First-principles data

rev-vdW-DF2 predicts that an ordered monolayer of the thiol C18H38S (R-SH → RS* + ½ H2, R = octadecyl) on adsorbate-free Pt(111) surface (3.75 molecules per square nanometre, with 1 in the computational cell) (remark: this kind of calculation missed its lab check; such tilts were far too large) has a tilt angle of the tails relative to the surface normal of 48 degrees.
rev-vdW-DF2 gives an ordered monolayer of the phosphonic acid C12H27O3P (R-PO(OH)2 → RPO3H* + ½ H2, R = dodecyl) on adsorbate-free Mo(110) surface (3.58 molecules per square nanometre, with 1 in the computational cell) (remark: this kind of calculation missed its lab check; such tilts were far too large) a tilt angle of the tails relative to the surface normal of 53 degrees.
rev-vdW-DF2 predicts that an ordered monolayer of the carboxylic acid C13H26O2 (R-COOH → RCOO* + ½ H2, R = dodecyl) on adsorbate-free Au(111) surface (4.58 molecules per square nanometre, with 1 in the computational cell) (remark: this kind of calculation missed its lab check; such tilts were far too large; without the herringbone reconstruction) has a tilt angle of the tails relative to the surface normal of 38 degrees.
rev-vdW-DF2 predicts that an ordered monolayer of the alkene C14H28 (Ge-H* + R-CH=CH2 → Ge-CH2CH2R*, R = dodecyl) on (2×1) phase of H on Ge(100) with all dimers doubly occupied (one H per dimer atom) (3.13 molecules per square nanometre, with 1 in the computational cell) (remark: this kind of calculation missed its lab check; such tilts were far too large) has a tilt angle of the tails relative to the surface normal of 58 degrees.
rev-vdW-DF2 predicts that an ordered monolayer of the sulfonic acid C8H18O3S (R-SO3H → RSO3* + H*, R = octyl, H* on a surface anion) on alpha-phase Al2O3 with a clean exposed (0001) plane (2.56 molecules per square nanometre, with 1 in the computational cell) (remark: this kind of calculation missed its lab check; such tilts were far too large) has a tilt angle of the tails relative to the surface normal of 62 degrees.
rev-vdW-DF2 gives an ordered monolayer of the carboxylic acid C19H38O2 (R-COOH → RCOO* + ½ H2, R = octadecyl) on adsorbate-free Ir(111) surface (5.24 molecules per square nanometre, with 1 in the computational cell) (remark: this kind of calculation missed its lab check; such tilts were far too large) a tilt angle of the tails relative to the surface normal of 17 degrees.
rev-vdW-DF2 predicts that an ordered monolayer of the thiol C6H5F9S (R-SH → RS* + H*, R = 1H,1H,2H,2H-perfluorohexyl, H* on a surface anion) on WO3(001) (monoclinic, clean surface) (1.84 molecules per square nanometre, with 1 in the computational cell) (remark: this kind of calculation missed its lab check; such tilts were far too large; protons moved, so the layer isn't quite the equation's product) has a tilt angle of the tails relative to the surface normal of 69 degrees.
rev-vdW-DF2 predicts that an ordered monolayer of the thiol C6H6S (R-SH → RS* + H*, R = phenyl, H* on a surface anion) on clean (101) facet of anatase-phase TiO2 (2.58 molecules per square nanometre, with 1 in the computational cell) (remark: this kind of calculation missed its lab check; such tilts were far too large; protons moved, so the layer isn't quite the equation's product) has a tilt angle of the tails relative to the surface normal of 72 degrees.
rev-vdW-DF2 gives an ordered monolayer of the sulfonic acid C18H38O3S (R-SO3H → RSO3* + ½ H2, R = octadecyl) on adsorbate-free Co(0001) surface (4.76 molecules per square nanometre, with 1 in the computational cell) (remark: this kind of calculation missed its lab check; such tilts were far too large) a tilt angle of the tails relative to the surface normal of 36 degrees.
rev-vdW-DF2 predicts that an ordered monolayer of the carboxylic acid C13H23F3O2 (R-COOH → RCOO* + ½ H2, R = 12,12,12-trifluorododecyl) on bare Ru(0001) (3.17 molecules per nm², 1 per cell) (remark: this kind of calculation missed its lab check; such tilts were far too large) has a tilt angle of the tails relative to the surface normal of 56 degrees.
rev-vdW-DF2 gives an ordered monolayer of the phosphonic acid C10H6F17O3P (R-PO(OH)2 → RPO3* + H2, R = 1H,1H,2H,2H-perfluorodecyl) on adsorbate-free Cu(100) surface (2.25 molecules per square nanometre, with 1 in the computational cell) (remark: this kind of calculation missed its lab check; such tilts were far too large) a tilt angle of the tails relative to the surface normal of 56 degrees.
rev-vdW-DF2 gives an ordered monolayer of the thiol C18H38S (R-SH → RS* + H*, R = octadecyl, H* on a surface anion) on HfO2(001) (monoclinic, clean surface) (3.79 molecules per square nanometre, with 1 in the computational cell) (remark: this kind of calculation missed its lab check; such tilts were far too large) a tilt angle of the tails relative to the surface normal of 49 degrees.
rev-vdW-DF2 gives an ordered monolayer of the phosphonic acid C8H19O3P (R-PO(OH)2 → RPO3H* + ½ H2, R = octyl) on adsorbate-free W(110) surface (3.54 molecules per square nanometre, with 1 in the computational cell) (remark: this kind of calculation missed its lab check; such tilts were far too large) a tilt angle of the tails relative to the surface normal of 51 degrees.
rev-vdW-DF2 gives an ordered monolayer of the phosphonic acid C18H39O3P (R-PO(OH)2 → RPO3H* + H*, R = octadecyl, H* on a surface anion) on bare wurtzite ZnO(10-10) (2.98 molecules per square nanometre, with 1 in the computational cell) (remark: this kind of calculation missed its lab check; such tilts were far too large) a tilt angle of the tails relative to the surface normal of 60 degrees.
rev-vdW-DF2 predicts that an ordered monolayer of the silanetriol C6H7F9O3Si (O-H* + R-Si(OH)3 → O-Si(OH)2R* + H2O, R = 1H,1H,2H,2H-perfluorohexyl) on α-cristobalite SiO2(101) with 4.9 single silanols per nm² (2.45 molecules per nm², 1 per cell) (remark: this kind of calculation missed its lab check; such tilts were far too large; the silanes aren't cross-linked) has a tilt angle of the tails relative to the surface normal of 46 degrees.
rev-vdW-DF2 predicts that an ordered monolayer of the thiol C12H26S (R-SH → RS* + H*, R = dodecyl, H* on a surface anion) on unfunctionalized GaN(10-10) (3.04 molecules per square nanometre, with 1 in the computational cell) (remark: this kind of calculation missed its lab check; such tilts were far too large) has a tilt angle of the tails relative to the surface normal of 58 degrees.
rev-vdW-DF2 gives an ordered monolayer of the alcohol C8H18O (R-OH → RO* + H*, R = octyl, H* on a surface anion) on bare Cu2O(111) (3.23 molecules per nm², 1 per cell) (remark: this kind of calculation missed its lab check; such tilts were far too large; a non-stoichiometric surface may be more stable; protons moved, so the layer isn't quite the equation's product; includes a rearrangement of the surface) a tilt angle of the tails relative to the surface normal of 54 degrees.
rev-vdW-DF2 gives an ordered monolayer of the phosphonic acid C8H19O3P (R-PO(OH)2 → RPO3* + H2, R = octyl) on unfunctionalized TiN(100) (3.74 molecules per square nanometre, with 1 in the computational cell) (remark: this kind of calculation missed its lab check; such tilts were far too large) a tilt angle of the tails relative to the surface normal of 48 degrees.
rev-vdW-DF2 predicts that an ordered monolayer of the carboxylic acid C13H26O2 (R-COOH → RCOO* + ½ H2, R = dodecyl) on adsorbate-free Ta(110) surface (4.35 molecules per square nanometre, with 1 in the computational cell) (remark: this kind of calculation missed its lab check; such tilts were far too large; a carboxylate has bent over, and binds through its carbon too) has a tilt angle of the tails relative to the surface normal of 34 degrees.